First-principles data

Ta on the Al site at the Σ3 (111)[11̄0] symmetric tilt grain boundary of CsCl-type NiAl, solute concentration per unit boundary area: 1.76 nm⁻² by RPBE (remark: not checked against measurements) → segregation energy at the most favorable site relative to the corresponding bulk NiAl site, negative if segregating -0.59 eV